Calculated properties

PBEsol run on B2 RuSi, -3% [001] uniaxial strain finished: frequency of the lowest Γ-point optical mode (negative values denote imaginary frequencies) = 252.4 cm⁻¹